DFT results

According to r²SCAN, RuAg<sub>3</sub>NaO<sub>5</sub> (C2/m, monoclinic) has a volume of 14.0 Å³ per atom.

According to r²SCAN, FeMnZn<sub>2</sub>Sm<sub>2</sub>Ba<sub>2</sub>O<sub>10</sub> (P-4m2, tetragonal) has a volume of 13.1 Å³ per atom.

At the r²SCAN level, Ba<sub>2</sub>Ge<sub>2</sub>Bi (P2<sub>1</sub>/m, monoclinic) shows a volume of 37.2 Å³ per atom.

At the r²SCAN level, RhBa<sub>3</sub>As<sub>3</sub> (F-43m, cubic) shows a volume of 34.8 Å³ per atom.